DFT results

| compound | symmetry | system | theory | remark | result |
|---|---|---|---|---|---|
| LaYSc2O6 | Pmn21 | - | r2SCAN | - | average electron effective mass 1.84 m_e |
| CsCuSe | Cmcm | neutral Cs interstitial, 36-atom cell, from the pure elements | r2SCAN | - | ΔEf 1.01 eV |
| Hf2PtS2Te2Se2 | Cm | - | rev-vdW-DF2 | - | ΔHf -0.91 eV per atom |
| Hf2NbVN4 | Cm | (010) surface, 4.7 Å film | optPBE-vdW | - | electron work function 3.88 eV |
| MgGa2Se2Te2 | P1 | point defect Al_Mg, substituted fraction x = 1/5 | HSE06 | doubtful: it includes the strain energy of another functional's geometry | substitutional energy 2.21 eV |
| SrRu2Ga5 | C2/m | - | GAM | - | atomic volume 18.8 Å^3/atom |
| YIrZn (100) surface | Cmcm | 4.1-Å-thick slab | LDA | doubtful | electron work function 2.92 eV |
| LiFeAs2O7 | C2 | point defect Bi_As, substituted fraction x = 1/6 | PBEsol+SOC | - | net spin magnetisation per cell 14.98 Bohr magnetons; largest on-site spin moment 3.960 Bohr magnetons; magnitude of the largest atomic orbital magnetic moment 0.019 Bohr magnetons |